Computed values

Compound  Functional  Remark  Result
an adatom of Sb on free-standing monolayer 1T-HfS2  rev-vdW-DF2  not checked against measurements  formation energy in the neutral charge state (μ_Sb from bulk Sb) 2.09 eV
Mo-substitutional Ni in freestanding ML 2H-MoS2  DFT-HSE06  a hybrid suits the metal reservoir poorly; a lower bound, as the guest's own compounds aren't counted; not checked against measurements  defect formation energy in the neutral charge state, Mo-rich limit, bulk fcc Ni as the Ni reservoir 5.03 eV; defect formation energy in the neutral charge state, S-rich limit, bulk fcc Ni as the Ni reservoir 2.10 eV
B_i (intralayer) in free-standing monolayer 2H-WSe2  r2SCAN+rVV10  the same atoms are lower as another defect; not checked against measurements  neutral-defect formation energy with μ_B from α-B 3.02 eV
Sb_Se point defect in suspended monolayer 1T-PtSe2  DFT-HSE06  a hybrid suits the metal reservoir poorly; not checked against measurements  formation energy in the 0 charge state from solid Sb and solid Se 1.19 eV
Te_i (intralayer) in free-standing monolayer 2H-MoTe2  rev-vdW-DF2  the same atoms are lower as another defect; not checked against measurements  formation energy in the neutral charge state (μ_Te from bulk Te) 3.54 eV; E^f(q = 0) at the Mo-rich limit 3.80 eV; E^f(q = 0) at the Te-rich limit 3.54 eV
Al on S's site in free-standing monolayer 2H-WS2  DFT-HSE06  a lower bound, as the guest's own compounds aren't counted; not checked against measurements  defect formation energy in the neutral charge state, W-rich limit, bulk fcc Al as the Al reservoir 2.79 eV; defect formation energy in the neutral charge state, S-rich limit, bulk fcc Al as the Al reservoir 4.16 eV
Cl_ad on free-standing ML MoSi2N4  rev-vdW-DF2  not checked against measurements  neutral defect formation energy referenced to Cl2 gas -0.17 eV
B-site Cu substitutional in a freestanding hexagonal BN sheet  DFT-HSE06  depends on the cell's size; not checked against measurements  formation energy when neutral (from fcc Cu and α-B) 7.79 eV
vanadium on Mo's site beside a vacancy of Se in free-standing monolayer 2H-MoSe2  rev-vdW-DF2  a lower bound, as the guest's own compounds aren't counted; not checked against measurements  E_f (q = 0, Mo-rich, μ_V = μ(bcc V)) 1.82 eV; E_f (q = 0, Se-rich, μ_V = μ(bcc V)) 0.90 eV
S_Se point defect in suspended monolayer 1T-ZrSe2  r2SCAN+rVV10  not checked against measurements  formation energy when neutral (from α-S and solid Se) -0.36 eV